First-principles data

We ran PBEsol on F2 N2 Sr2 Ti1 (space group I4/mmm, tetragonal) (at a pressure of 10 GPa) and found that its unit-cell edge length a is 3.940 Å, its unit cell dimension c is 12.13 Å, its ρ is 5.098 g/cm³, its average distance from each atom to its closest neighbor is 2.132 Å and its mean first-shell distance at the F site is 2.111 Å.